First-principles data

1. Rb2GeSeTe (P21/m): PBEsol calculated band gap E$_{g}$ 0.80 eV
2. Al$_{8}$P$_{7}$As (F$\bar{4}$3m, #216): HISS calculated band gap E$_{g}$ 2.44 eV
3. PtPd2Cd (P4/mmm): r²SCAN calculated band gap E$_{g}$ 0.00 eV
4. ScAgZnAl (F-43m), +2% biaxial strain in the (001) plane: HSE06 calculated band gap E$_{g}$ 0.00 eV
5. Si2N2O (Cmc21), -3% biaxial strain in the (010) plane: mBJ calculated band gap E$_{g}$ 7.37 eV
6. Sr3As2O8 (R-3m): PBE0 calculated band gap E$_{g}$ 6.87 eV
7. Al$_{3}$CuNi$_{2}$Y$_{3}$ (P$\bar{6}$2m, #189): HSE06 calculated band gap E$_{g}$ 0.00 eV
8. YAlO3 (Pnma), at 6 GPa: DD-r2SCANH calculated band gap E$_{g}$ 8.70 eV